{"compound": "hexagonal Ni3N", "system": "+2% (0001) biaxial strain, out-of-plane dimension fixed", "method": "PBE+rVV10L", "near-Fermi-level density of states (DOS, window half-width ≈ 0.2 eV) [states/eV per atom]": 0.617, "strain energy E_s [meV atom⁻¹]": 10.37, "average in-plane stress (tensile positive) [GPa]": 8.070}
{"compound": "CoB", "space_group": "Pnma, orthorhombic", "system": "-2.25% (001) biaxial strain, out-of-plane dimension fixed", "method": "rev-vdW-DF2", "remark": "doubtful", "near-Fermi-level density of states (DOS, window half-width ≈ 0.2 eV) [states/eV per atom]": 0.138}
{"compound": "La2Ni2In", "space_group": "P4/mbm, tetragonal", "system": "strained +4.5% in shear between [110] and [001]", "method": "LDA", "near-Fermi-level density of states (DOS, window half-width ≈ 0.2 eV) [states/eV per atom]": 0.697}
{"compound": "ThGe2", "space_group": "I41/amd", "system": "-0.75% biaxial strain in the (001) plane", "method": "revTPSS", "near-Fermi-level density of states (DOS, window half-width ≈ 0.2 eV) [states/eV per atom]": 0.505}
{"compound": "Ni2Ge", "space_group": "P63/mmc, hexagonal", "system": "external pressure of 15 GPa", "method": "LDA", "near-Fermi-level density of states (DOS, window half-width ≈ 0.2 eV) [states/eV per atom]": 0.582}
{"compound": "AuNiIn", "space_group": "P63/mmc", "method": "revPBE", "near-Fermi-level density of states (DOS, window half-width ≈ 0.2 eV) [states/eV per atom]": 0.456}
{"compound": "Pd3Ni5", "space_group": "Pm, monoclinic", "system": "+2.4% (001) biaxial strain, out-of-plane dimension fixed", "method": "PBEsol", "near-Fermi-level density of states (DOS, window half-width ≈ 0.2 eV) [states/eV per atom]": 2.045, "electron spin polarization in an energy window around E_F [%]": -80.39, "largest on-site spin moment [Bohr magnetons]": 0.806, "strain energy E_s [meV atom⁻¹]": 19.62, "average in-plane stress (tensile positive) [GPa]": 9.798}
{"compound": "NiCuAl2", "space_group": "Imm2, orthorhombic", "system": "-0.5% uniaxial strain parallel to [001]", "method": "PW91", "near-Fermi-level density of states (DOS, window half-width ≈ 0.2 eV) [states/eV per atom]": 0.372, "Fermi velocity averaged over the Fermi surface [10⁵ m/s]": 6.846}
{"compound": "BiSbSe3", "space_group": "Immm, orthorhombic", "method": "LDA", "near-Fermi-level density of states (DOS, window half-width ≈ 0.2 eV) [states/eV per atom]": 0.500}
{"compound": "Ge2ScGaTe5", "space_group": "P3m1, trigonal", "method": "LDA", "near-Fermi-level density of states (DOS, window half-width ≈ 0.2 eV) [states/eV per atom]": 0.332}
{"compound": "Ca2ZrRuO6", "space_group": "C2/m", "method": "PBE", "near-Fermi-level density of states (DOS, window half-width ≈ 0.2 eV) [states/eV per atom]": 0.309, "electron spin polarization in an energy window around E_F [%]": -99.87, "largest on-site spin moment [Bohr magnetons]": 1.415}
{"compound": "SnAlGe2", "space_group": "Pmm2, orthorhombic", "method": "revPBE", "near-Fermi-level density of states (DOS, window half-width ≈ 0.2 eV) [states/eV per atom]": 0.395, "Fermi velocity averaged over the Fermi surface [10⁵ m/s]": 9.501}
{"compound": "Ag2Cu3Al3", "space_group": "C2/m, monoclinic", "system": "external pressure of 6 GPa", "method": "PBEsol", "near-Fermi-level density of states (DOS, window half-width ≈ 0.2 eV) [states/eV per atom]": 0.219}
{"compound": "Co2GeSi", "space_group": "P4/mmm", "method": "AM05", "near-Fermi-level density of states (DOS, window half-width ≈ 0.2 eV) [states/eV per atom]": 0.599, "Fermi velocity averaged over the Fermi surface [10⁵ m/s]": 3.378, "electron spin polarization in an energy window around E_F [%]": -6.04, "largest on-site spin moment [Bohr magnetons]": 0.417}
{"compound": "Sn2HgN2", "space_group": "P4mm", "method": "PBE", "near-Fermi-level density of states (DOS, window half-width ≈ 0.2 eV) [states/eV per atom]": 0.321}
{"compound": "CoPtNi2", "space_group": "C2/m, monoclinic", "method": "r2SCAN", "near-Fermi-level density of states (DOS, window half-width ≈ 0.2 eV) [states/eV per atom]": 1.011, "Fermi velocity averaged over the Fermi surface [10⁵ m/s]": 3.071, "electron spin polarization in an energy window around E_F [%]": -70.33, "largest on-site spin moment [Bohr magnetons]": 2.045}
{"compound": "Ge5Si3C2", "space_group": "R3m, rhombohedral", "system": "ε_biax = +1.5% in the (0001) plane", "method": "GFN1-xTB (tight binding)", "near-Fermi-level density of states (DOS, window half-width ≈ 0.2 eV) [states/eV per atom]": 0.108}
{"compound": "CdIn2", "space_group": "Fm-3m, cubic", "system": "in the unit cell of AuIn2", "method": "PBE", "near-Fermi-level density of states (DOS, window half-width ≈ 0.2 eV) [states/eV per atom]": 0.366, "Fermi velocity averaged over the Fermi surface [10⁵ m/s]": 13.40, "directionally averaged bare plasma frequency [eV]": 8.225, "orientationally averaged ρλ figure of merit [10⁻¹⁶ Ω m²]": 9.620}
{"compound": "PtIn2", "space_group": "I4/mcm, tetragonal", "system": "in the unit cell of PtTl2", "method": "LDA", "remark": "doubtful", "near-Fermi-level density of states (DOS, window half-width ≈ 0.2 eV) [states/eV per atom]": 0.356}
{"compound": "In3SbTe6", "space_group": "R3m", "system": "on the lattice of Bi3SbTe6", "method": "rev-vdW-DF2", "near-Fermi-level density of states (DOS, window half-width ≈ 0.2 eV) [states/eV per atom]": 0.355}
{"compound": "TaHfCN", "space_group": "R3m, rhombohedral", "system": "in the unit cell of TaNbCN", "method": "WC", "near-Fermi-level density of states (DOS, window half-width ≈ 0.2 eV) [states/eV per atom]": 0.279, "Fermi velocity averaged over the Fermi surface [10⁵ m/s]": 8.160}
{"compound": "Gd2CuO4", "space_group": "I4/mmm, tetragonal", "system": "in the unit cell of Pr2CuO4", "method": "PBEsol", "remark": "doubtful", "near-Fermi-level density of states (DOS, window half-width ≈ 0.2 eV) [states/eV per atom]": 0.126, "electron spin polarization in an energy window around E_F [%]": 20.82}
{"compound": "GaAlCO", "space_group": "P3m1", "system": "at 5 GPa", "method": "RPBE", "remark": "doubtful: the average over energy may be far from the value at the Fermi level itself, and can even change the other way", "near-Fermi-level density of states (DOS, window half-width ≈ 0.2 eV) [states/eV per atom]": 0.115}
{"compound": "MnCoSe", "space_group": "F-43m, cubic", "method": "PBEsol", "near-Fermi-level density of states (DOS, window half-width ≈ 0.2 eV) [states/eV per atom]": 0.543, "Fermi velocity averaged over the Fermi surface [10⁵ m/s]": 2.965, "electron spin polarization in an energy window around E_F [%]": 98.53, "largest on-site spin moment [Bohr magnetons]": 3.366}